Computed values

| compound | symmetry | method | E_f [eV per atom] |
|---|---|---|---|
| C17H16BrNO3S | P-1 | r2SCAN+rVV10 | -0.15 |
| Ni1 Sc4 Zn1 | F-43m | r²SCAN | -0.32 |
| Ti2Mo | I4/mmm | r²SCAN | -0.04 |
| NaLiNb2Te4 | P-3m1 | r²SCAN | -0.77 |
| Mg7 Sb1 | Fm-3m | r²SCAN | -0.08 |
| Ba1 Cu1 F7 Fe1 | Cc | r2SCAN+U | -2.91 |
| Cs1 Se4 Ti1 Y1 | P2_1/m | r2SCAN+rVV10 | -1.69 |
| Ga5 O14 Si1 Y3 | P3 | r²SCAN | -2.80 |
| Mn1 Ni1 S3 | R-3 | r²SCAN | -0.63 |
| In1 Nb6 Zn1 | Cmmm | r²SCAN | -0.04 |
| Al1 Mo1 O6 Sr2 | I4/mmm | r2SCAN+U | -2.98 |
| Ca1 Co6 P4 | P-6m2 | r²SCAN | -0.60 |
| La4SnPS2 | P2/m | r2SCAN+rVV10 | -1.88 |
| MgNi2Cu | I4/mmm | r²SCAN | 0.00 |
| Co1 Mg1 O4 Si1 | Pnma | r2SCAN+U | -2.63 |
| Br6 Cs1 Sn1 Y1 | P312 | r2SCAN+rVV10 | -1.68 |
| Al1 La9 Sn2 | P4/mmm | r²SCAN | -0.44 |
| NaPtIrO4 | Imma | r²SCAN | -0.97 |
| HfZrFe | C2/m | r²SCAN | 0.01 |
| Al5 Co1 Zr1 | P4/mmm | r²SCAN | -0.49 |
| Al1 Cu5 Ga2 | I4/mmm | r²SCAN | -0.10 |
| Sn5 Sr3 | Cmcm | r²SCAN | -0.63 |
| Nb5 Pt1 Ti6 | Immm | r²SCAN | -0.14 |
| Ag3 Al1 Ca4 | Pmm2 | r²SCAN | -0.27 |